{"formula": "Ag2SbPS6", "sg": "Cm", "xc": "DFT (r2SCAN)", "remark": "doubtful: the cell and its end members may not have kept one structure", "excess enthalpy over a mechanical mixture of C2/m AgPS3 and C2/m AgSbS3 [meV atom⁻¹]": 5.170}